DFT results

r²SCAN run on wurtzite BeO, (H_{i}–F_{O}) defect complex, q = -2, point group Cs finished: ⟨d(H–Be)⟩ (defect H, 2 neighbors, 104-site cell, 1 k-point) = 1.406 Å, minimum F-Be bond distance at the defect in the 104-site cell with one k-point = 1.461 Å, total spin magnetic moment = 0 Bohr magnetons